gaseous SiMe3(NHtBu) (name: (tert-butylamino)trimethylsilane) was studied in G0W0@ωB97X-D3(BJ)//ωB97X-D3(BJ) (remark: not checked against measurements), where its vertical ionization energy from occupied level 14 (counted from the HOMO, degenerate levels as one) equals 21.9 eV, its vertical ionization energy from occupied level 15 (counted from the HOMO, degenerate levels as one) equals 22.3 eV, its vertical ionization energy from occupied level 16 (counted from the HOMO, degenerate levels as one) equals 22.8 eV, its vertical ionization energy from occupied level 17 (counted from the HOMO, degenerate levels as one) equals 24.2 eV and its vertical ionization energy from occupied level 18 (counted from the HOMO, degenerate levels as one) equals 27.3 eV. Within G0W0@ωB97X-D3(BJ)//ωB97X-D3(BJ), gaseous GaH2Ph (name: dihydrido(phenyl)gallium) (remark: not checked against measurements) is found to have a vertical ionization energy from occupied level 14 (counted from the HOMO, degenerate levels as one) of 23.6 eV, a vertical ionization energy from occupied level 15 (counted from the HOMO, degenerate levels as one) of 26.0 eV and a vertical ionization energy from occupied level 16 (counted from the HOMO, degenerate levels as one) of 26.3 eV. gaseous TeH(NiPr2) (name: (diisopropylamido)hydridotellurium) was studied in G0W0@ωB97X-D3(BJ)//ωB97X-D3(BJ) (remark: not checked against measurements), where its vertical ionization energy from occupied level 14 (counted from the HOMO, degenerate levels as one) equals 15.8 eV, its vertical ionization energy from occupied level 15 (counted from the HOMO, degenerate levels as one) equals 16.3 eV, its vertical ionization energy from occupied level 16 (counted from the HOMO, degenerate levels as one) equals 17.7 eV, its vertical ionization energy from occupied level 17 (counted from the HOMO, degenerate levels as one) equals 19.3 eV, its vertical ionization energy from occupied level 18 (counted from the HOMO, degenerate levels as one) equals 20.3 eV and its vertical ionization energy from occupied level 19 (counted from the HOMO, degenerate levels as one) equals 22.3 eV. Within G0W0@ωB97X-D3(BJ)//ωB97X-D3(BJ), gaseous GeF4(OMe2) (name: (dimethyl ether)tetrafluorogermanium) (remark: not checked against measurements) is found to have a vertical ionization energy from occupied level 14 (counted from the HOMO, degenerate levels as one) of 20.2 eV, a vertical ionization energy from occupied level 15 (counted from the HOMO, degenerate levels as one) of 22.8 eV, a vertical ionization energy from occupied level 16 (counted from the HOMO, degenerate levels as one) of 24.8 eV, a vertical ionization energy from occupied level 17 (counted from the HOMO, degenerate levels as one) of 33.6 eV, a vertical ionization energy from occupied level 18 (counted from the HOMO, degenerate levels as one) of 35.9 eV and a vertical ionization energy from occupied level 19 (counted from the HOMO, degenerate levels as one) of 37.0 eV. gaseous AlCl2(NiPr2) (name: dichloro(diisopropylamido)aluminium) was studied in G0W0@ωB97X-D3(BJ)//ωB97X-D3(BJ) (remark: not checked against measurements), where its vertical ionization energy from occupied level 14 (counted from the HOMO, degenerate levels as one) equals 15.1 eV, its vertical ionization energy from occupied level 15 (counted from the HOMO, degenerate levels as one) equals 15.9 eV, its vertical ionization energy from occupied level 16 (counted from the HOMO, degenerate levels as one) equals 16.8 eV, its vertical ionization energy from occupied level 17 (counted from the HOMO, degenerate levels as one) equals 18.5 eV, its vertical ionization energy from occupied level 18 (counted from the HOMO, degenerate levels as one) equals 20.0 eV and its vertical ionization energy from occupied level 19 (counted from the HOMO, degenerate levels as one) equals 22.5 eV. Within G0W0@ωB97X-D3(BJ)//ωB97X-D3(BJ), gaseous Al(OH)(Me-amd)2 (name: bis(N,N'-dimethylacetamidinato)(hydroxo)aluminium) (remark: not checked against measurements) is found to have a vertical ionization energy from occupied level 14 (counted from the HOMO, degenerate levels as one) of 15.6 eV, a vertical ionization energy from occupied level 15 (counted from the HOMO, degenerate levels as one) of 16.2 eV, a vertical ionization energy from occupied level 16 (counted from the HOMO, degenerate levels as one) of 16.4 eV, a vertical ionization energy from occupied level 17 (counted from the HOMO, degenerate levels as one) of 17.1 eV, a vertical ionization energy from occupied level 18 (counted from the HOMO, degenerate levels as one) of 17.5 eV and a vertical ionization energy from occupied level 19 (counted from the HOMO, degenerate levels as one) of 21.0 eV. gaseous SbCl2(OEt) (name: dichloro(ethoxo)antimony) was studied in G0W0@ωB97X-D3(BJ)//ωB97X-D3(BJ) (remark: not checked against measurements), where its vertical ionization energy from occupied level 14 (counted from the HOMO, degenerate levels as one) equals 18.5 eV, its vertical ionization energy from occupied level 15 (counted from the HOMO, degenerate levels as one) equals 20.6 eV, its vertical ionization energy from occupied level 16 (counted from the HOMO, degenerate levels as one) equals 24.3 eV, its vertical ionization energy from occupied level 17 (counted from the HOMO, degenerate levels as one) equals 24.7 eV, its vertical ionization energy from occupied level 18 (counted from the HOMO, degenerate levels as one) equals 25.4 eV and its vertical ionization energy from occupied level 19 (counted from the HOMO, degenerate levels as one) equals 30.9 eV. Within G0W0@ωB97X-D3(BJ)//ωB97X-D3(BJ), gaseous MgCp(CF3) (name: (cyclopentadienyl)(trifluoromethyl)magnesium) (remark: not checked against measurements) is found to have a vertical ionization energy from occupied level 14 (counted from the HOMO, degenerate levels as one) of 23.0 eV, a vertical ionization energy from occupied level 15 (counted from the HOMO, degenerate levels as one) of 27.5 eV, a vertical ionization energy from occupied level 16 (counted from the HOMO, degenerate levels as one) of 36.7 eV and a vertical ionization energy from occupied level 17 (counted from the HOMO, degenerate levels as one) of 39.1 eV. gaseous ZnEt(OEt) (name: ethoxo(ethyl)zinc) was studied in G0W0@ωB97X-D3(BJ)//ωB97X-D3(BJ) (remark: not checked against measurements), where its vertical ionization energy from occupied level 14 (counted from the HOMO, degenerate levels as one) equals 17.1 eV, its vertical ionization energy from occupied level 15 (counted from the HOMO, degenerate levels as one) equals 20.0 eV, its vertical ionization energy from occupied level 16 (counted from the HOMO, degenerate levels as one) equals 20.3 eV, its vertical ionization energy from occupied level 17 (counted from the HOMO, degenerate levels as one) equals 23.8 eV, its vertical ionization energy from occupied level 18 (counted from the HOMO, degenerate levels as one) equals 23.9 eV and its vertical ionization energy from occupied level 19 (counted from the HOMO, degenerate levels as one) equals 29.5 eV. Within G0W0@ωB97X-D3(BJ)//ωB97X-D3(BJ), gaseous MgCp(iPr) (name: (cyclopentadienyl)(isopropyl)magnesium) (remark: not checked against measurements) is found to have a vertical ionization energy from occupied level 14 (counted from the HOMO, degenerate levels as one) of 21.7 eV, a vertical ionization energy from occupied level 15 (counted from the HOMO, degenerate levels as one) of 22.5 eV, a vertical ionization energy from occupied level 16 (counted from the HOMO, degenerate levels as one) of 23.8 eV and a vertical ionization energy from occupied level 17 (counted from the HOMO, degenerate levels as one) of 27.0 eV. Within G0W0@ωB97X-D3(BJ)//ωB97X-D3(BJ), gaseous TeOF4 (name: tetrafluorooxotellurium) (remark: not checked against measurements) is found to have a vertical ionization energy from occupied level 14 (counted from the HOMO, degenerate levels as one) of 39.7 eV.